According to r2SCAN, Ba on CdSe(0001) has an interfacial energy of -3.88 J m⁻².

According to r2SCAN, the Ti₅Si₃/InGaP₂(110) interface has an interfacial energy of 0.216 J m⁻².